First-principles data

When an unsupported 0.49-nm-thick nanosheet with (0001) faces, made of tantalum heminitride (Ta2N) [P-3m1, trigonal] (3-atomic-layer slab, both surfaces Ta-terminated, unrelaxed spacing of 1.26 Å to the subsurface N layer, T = 300 K, transport along [11-20]) is calculated with r²SCAN (remark: not checked against measurements), the ballistic Landauer conductance per unit width at μ − EF = -0.2 eV is 5.11 G₀/nm, the ballistic Landauer conductance per unit width at μ − EF = -0.1 eV is 5.52 G₀/nm, the ballistic Landauer conductance per unit width at μ − EF = +0.1 eV is 6.21 G₀/nm and the ballistic Landauer conductance per unit width at μ − EF = +0.2 eV is 6.34 G₀/nm.